Task: estimate the PBEsol result for Cs2(BF4)Cl (space group I4/mcm).
Answer: magnetic moment per atom 0.00 Bohr magnetons per atom

Task: estimate the PBE result for Mn3IrPd2 (space group P2/m).
Answer: magnetic moment per atom 0.00 Bohr magnetons per atom

Task: estimate the r2SCAN+rVV10 result for LaCuZnAs2 (space group P3m1).
Answer: magnetic moment per atom 0.00 Bohr magnetons per atom

Q: What does r2SCAN give for potassium triborate (space group Cc)?
A: The magnetic moment per atom is 0.00 Bohr magnetons per atom.

Q: What does HSE06 give for SrTiO3 (space group R-3c)?
A: The magnetic moment per atom is 0.00 Bohr magnetons per atom.

Q: What does PBE give for SrCa (space group P-6m2)?
A: The magnetic moment per atom is 0.00 Bohr magnetons per atom.

Task: estimate the r2SCAN result for MgBeSi (space group P63/mmc).
Answer: magnetic moment per atom 0.00 Bohr magnetons per atom

Q: What does r2SCAN give for YMnV2O6 (space group Pmc21) (remark: the magnetic order is undecided)?
A: The magnetic moment per atom is 0.00 Bohr magnetons per atom.

Task: estimate the r2SCAN result for double perovskite Cs2CuInBr6.
Answer: magnetic moment per atom 0.00 Bohr magnetons per atom

Task: estimate the PBE result for Gd2ReB6 (space group Pmma).
Answer: magnetic moment per atom 1.50 Bohr magnetons per atom

Q: What does r2SCAN+rVV10 give for YMn2O5(OH) (space group Cm)?
A: The magnetic moment per atom is 0.00 Bohr magnetons per atom.

Q: What does HSE06 give for CaRh2O4 (space group Pnma)?
A: The magnetic moment per atom is 0.00 Bohr magnetons per atom.

Task: estimate the r2SCAN result for BaCoAl4Si2 (space group P4/mmm).
Answer: magnetic moment per atom 0.00 Bohr magnetons per atom

Q: What does r2SCAN give for CsAgCl2 (space group P4/mbm)?
A: The magnetic moment per atom is 0.00 Bohr magnetons per atom.

Q: What does r2SCANh give for LiYSe2 (space group R-3m)?
A: The magnetic moment per atom is 0.00 Bohr magnetons per atom.

Q: What does r2SCAN give for LiGePS (space group Pca21)?
A: The magnetic moment per atom is 0.00 Bohr magnetons per atom.

Q: What does r2SCAN+U give for Li2NiF5 (space group C2/m)?
A: The magnetic moment per atom is 0.00 Bohr magnetons per atom.

Q: What does r2SCAN give for Os2B3 (space group P63/mmc)?
A: The magnetic moment per atom is 0.00 Bohr magnetons per atom.

Task: estimate the r2SCAN result for KCuZnF6 (space group R-3).
Answer: magnetic moment per atom 0.00 Bohr magnetons per atom

Q: What does r2SCAN give for RbBi2F7 (space group C2)?
A: The magnetic moment per atom is 0.00 Bohr magnetons per atom.

Task: estimate the r2SCAN+U result for Li2MoF5 (space group C2/m).
Answer: magnetic moment per atom 0.00 Bohr magnetons per atom

Task: estimate the r2SCAN result for potassium hexabromoselenate (space group Fm-3m).
Answer: magnetic moment per atom 0.00 Bohr magnetons per atom

Q: What does r2SCAN give for MnGeTe2 (space group R-3m)?
A: The magnetic moment per atom is 0.00 Bohr magnetons per atom.

Q: What does PBEsol give for Tl2HgSnTe4 (space group I-42m)?
A: The magnetic moment per atom is 0.00 Bohr magnetons per atom.

Task: estimate the HSEsol result for Tl2CdSnSe4 (space group I-42m).
Answer: magnetic moment per atom 0.00 Bohr magnetons per atom

Q: What does r2SCAN+rVV10 give for Hg3Se2F2 (space group I213)?
A: The magnetic moment per atom is 0.00 Bohr magnetons per atom.

Q: What does HSEsol give for sodium tetraselenophosphate (space group P-43m)?
A: The magnetic moment per atom is 0.00 Bohr magnetons per atom.

Q: What does r2SCAN give for CrNi2H2 (space group C2/m)?
A: The magnetic moment per atom is 0.00 Bohr magnetons per atom.

Task: estimate the r2SCAN result for samaria (space group R-3) (remark: 4f moments left out).
Answer: magnetic moment per atom 0.00 Bohr magnetons per atom

Task: estimate the r2SCAN result for Ti5SnC3S (space group R3m).
Answer: magnetic moment per atom 0.00 Bohr magnetons per atom

Q: What does r2SCAN+rVV10 give for La2Os2Be5I (space group P-3m1)?
A: The magnetic moment per atom is 0.00 Bohr magnetons per atom.

Q: What does r2SCAN give for Rb2CoVCl6 (space group Pnnm)?
A: The magnetic moment per atom is 0.00 Bohr magnetons per atom.